Relaxed structures from a DFT study of O on C's site next to S on C's site in C (Fd-3m)

They can include metastable forms and reference structures, such as a clean host or a free molecule. Learned potentials proposed many of the starting structures, and made any amorphous part.

A periodic cell (C254OS, charge +1, net moment 1 μB), relaxed in r2SCAN:
256
Lattice="-7.1195 7.1195 7.1195 7.1195 -7.1195 7.1195 7.1195 7.1195 -7.1195" pbc="T T T"
C 6.23 6.223 -6.22
C 7.119 5.338 -5.336
C 5.339 7.115 -5.334
C 4.448 6.225 -4.448
C 7.119 3.561 -3.558
C 5.339 5.336 -3.561
C 2.673 2.671 -2.667
C 6.23 2.671 -2.67
C 4.449 4.447 -2.672
C 8.001 4.452 -2.664
C 6.228 6.228 -2.674
C 4.448 8.007 -2.68
C 9.772 2.68 -2.634
C 3.562 1.781 -1.779
C 7.119 1.783 -1.778
C 1.788 3.56 -1.772
C 5.339 3.558 -1.781
C 3.56 5.335 -1.787
C 7.115 5.34 -1.779
C 5.339 7.115 -1.793
C 3.555 8.897 -1.798
C 10.653 1.774 -1.729
C 8.874 3.561 -1.746
C 2.675 0.891 -0.886
C 6.229 0.892 -0.893
C 9.772 0.884 -0.861
C 0.92 2.671 -0.854
C 4.451 2.67 -0.889
C 7.994 2.67 -0.872
C 6.226 4.447 -0.89
C 2.674 4.452 -0.888
C 0.89 6.232 -0.89
C 4.449 6.222 -0.905
C 2.661 8.007 -0.912
C 0.006 -0.006 0.015
C 3.562 0.003 -0.004
C 7.117 0.001 -0.001
C 10.674 -0.01 0.019
C 1.796 1.781 0.018
C 5.339 1.78 0
C 8.887 1.778 0.017
C 0.009 3.564 0.019
C 3.562 3.56 0.002
C 7.11 3.558 0.009
C 1.781 5.342 0
C 5.337 5.334 -0.007
C 3.558 7.108 -0.028
C 1.745 8.9 -0.046
C 4.454 7.996 0.835
C 2.614 9.785 0.803
C 9.783 -0.897 0.898
C 0.896 0.889 0.899
C 4.45 0.89 0.889
C 8.001 0.887 0.897
C 11.567 0.885 0.902
C -0.886 2.671 0.902
C 2.679 2.67 0.899
C 6.224 2.669 0.894
C 9.785 2.668 0.899
C 4.45 4.449 0.89
C 8.006 4.447 0.893
C 0.896 4.455 0.898
C -0.888 6.237 0.897
C 2.675 6.234 0.885
C 6.231 6.219 0.876
C 0.887 8.015 0.88
C -0.89 9.789 0.889
C 0.89 11.568 0.888
C 3.531 8.909 1.611
C 1.781 0 1.783
C 5.337 -0.002 1.778
C 8.889 -0.008 1.782
C 0.003 1.78 1.786
C 3.563 1.78 1.783
C 7.113 1.777 1.783
C 10.676 1.777 1.785
C -1.778 3.563 1.785
C 1.785 3.562 1.784
C 5.336 3.558 1.781
C 8.896 3.558 1.783
C 0.007 5.349 1.782
C 3.56 5.34 1.778
C 7.12 5.334 1.78
C -1.778 7.125 1.783
C 1.794 7.137 1.772
C 5.337 7.103 1.757
C 0.001 8.901 1.778
C -1.78 10.675 1.783
C 1.778 10.674 1.774
C 2.657 -2.657 2.688
C 0.881 -0.882 2.672
C 4.446 -0.893 2.667
C 7.996 -0.9 2.67
C -0.891 0.891 2.672
C 2.672 0.889 2.671
C 6.224 0.887 2.669
C 9.783 0.884 2.67
C -2.67 2.669 2.67
C 0.894 2.671 2.671
C 4.449 2.668 2.671
C 8.004 2.667 2.669
C 6.228 4.446 2.669
C -0.885 4.455 2.67
C 2.672 4.451 2.671
C -2.668 6.234 2.669
C 0.9 6.242 2.67
C 4.452 6.224 2.671
C -0.887 8.014 2.669
C 2.7 8.049 2.668
C -2.669 9.789 2.671
C 0.892 9.793 2.667
C -0.89 11.567 2.671
C 7.134 -3.551 3.568
C 1.76 -1.761 3.56
C 5.322 -1.791 3.56
C 8.899 -1.78 3.558
C -0.004 0.003 3.558
C 3.558 0 3.561
C 7.111 -0.007 3.557
C 10.677 -0.003 3.556
C -1.781 1.78 3.555
C 1.782 1.78 3.558
C 5.335 1.778 3.558
C 8.893 1.776 3.555
C 0.003 3.562 3.556
C 3.561 3.559 3.56
C 7.115 3.557 3.557
C -1.777 5.345 3.555
C 1.779 5.339 3.558
C 5.34 5.333 3.563
C -3.558 7.124 3.557
C 0.006 7.128 3.557
C 3.55 7.104 3.568
C -1.779 8.903 3.558
C 1.79 8.917 3.56
C -3.559 10.678 3.56
C 3.413 -3.414 3.742
C 6.223 -0.896 4.449
C 9.788 -0.892 4.444
C 0.891 0.891 4.445
C 4.448 0.889 4.449
C 8.002 0.886 4.443
C -0.888 2.671 4.44
C 2.672 2.669 4.447
C 6.222 2.667 4.444
C 9.784 2.668 4.438
C 8.006 4.446 4.443
C -2.669 4.454 4.438
C 0.891 4.451 4.444
C -0.886 6.236 4.443
C -2.668 8.016 4.444
C 0.895 8.015 4.449
C 4.439 -2.654 4.485
C 8.018 -2.66 4.455
C 2.667 -0.883 4.456
C 4.448 4.445 4.453
C 2.659 6.22 4.455
C 6.231 6.214 4.46
C 6.339 -4.391 4.581
C 4.39 7.9 4.581
C 7.118 -1.776 5.345
C 1.779 0.004 5.34
C 5.335 0 5.342
C 8.895 -0.003 5.329
C 0.004 1.78 5.327
C 3.56 1.78 5.339
C 7.107 1.779 5.327
C -1.779 3.564 5.321
C 1.783 3.559 5.333
C 5.337 3.556 5.34
C 8.89 3.56 5.323
C -3.561 5.348 5.323
C 0.003 5.343 5.329
C 3.558 5.331 5.348
C 7.122 5.332 5.344
C -5.333 7.117 5.344
C -1.779 7.131 5.327
C 1.775 7.12 5.345
C 7.168 -5.342 5.399
C 5.345 -3.534 5.391
C 3.558 -1.756 5.374
C 5.341 7.07 5.399
C 2.664 -2.665 6.248
C 0.89 -0.891 6.228
C 4.448 -0.876 6.248
C -0.886 0.885 6.208
C 2.672 0.892 6.229
C 6.226 0.89 6.227
C -2.674 2.673 6.198
C 0.896 2.67 6.214
C 4.448 2.668 6.23
C 7.989 2.668 6.204
C 2.667 4.445 6.231
C 6.227 4.444 6.234
C -4.458 4.458 6.201
C -0.888 4.458 6.207
C -6.228 6.227 6.232
C -2.669 6.249 6.204
C 0.887 6.229 6.229
C 6.237 -6.238 6.26
C 4.45 -4.451 6.258
C 6.235 -2.653 6.259
C 4.448 6.199 6.265
C 5.342 -5.343 7.14
C 3.556 -3.557 7.136
C 1.777 -1.777 7.128
C 5.341 -1.768 7.137
C 0.001 -0.002 7.11
C 3.56 0.009 7.128
C 7.118 0.001 7.119
C -1.774 1.773 7.077
C 1.785 1.781 7.112
C 5.339 1.78 7.12
C -3.576 3.575 7.064
C 0.011 3.561 7.092
C 3.559 3.556 7.122
C 7.116 3.557 7.116
C -5.339 5.339 7.115
C 1.777 5.337 7.12
C 5.338 5.322 7.138
C -1.781 5.373 7.074
C -2.667 4.505 7.923
C 4.451 -2.666 8.019
C 2.671 -0.887 8.013
C 0.9 0.887 7.996
C 4.45 0.895 8.014
C -0.878 2.665 7.955
C 2.67 2.669 8.009
C 0.885 4.444 8.004
C 4.449 4.44 8.019
C -4.45 6.229 8.008
C -0.897 6.232 8
C -1.79 3.588 8.731
C 3.561 -1.778 8.903
C 1.785 -0.001 8.899
C 0.016 1.782 8.876
C 3.561 1.782 8.901
C 1.779 3.559 8.898
C -3.555 5.34 8.893
C -0.018 5.325 8.891
C 3.557 5.334 8.904
O -2.856 2.855 9.239
C -0.813 0.812 9.738
C 2.672 -2.673 9.789
C 0.907 -0.907 9.789
C 2.673 0.891 9.789
C 0.894 2.667 9.791
C -0.93 4.418 9.787
C 2.668 4.447 9.791
C 3.56 -3.56 10.673
C 1.787 -1.787 10.676
C 0.03 -0.031 10.684
S -1.799 1.798 10.744
C 1.785 1.779 10.682
C 2.673 -0.888 11.562
C 0.905 0.888 11.579
